Q: What does PBEsol ΔSCF on r2SCAN geometries give for Sc on Si's site next to Ti on Si's site in 4H-SiC (P63mc) (4H polytype, charge -1, on the Si site with 4 C at 1.88 to 1.89 Å, atom: Sc with 4 C at 2.10 to 2.14 Å, part of the defect) (remark: such values missed their lab check, which had only other elements)?
A: The core-level Sc 2p binding-energy shift (relative to Sc on Si's site at charge -1) is 0.06 eV.